First-principles data

[DFT (PBEsol)] ZrMoN2 (No. 164), biaxially strained by +1.5% in the (11-20) plane: density of states within about 0.2 eV of the Fermi level = 0.316 states/eV per atom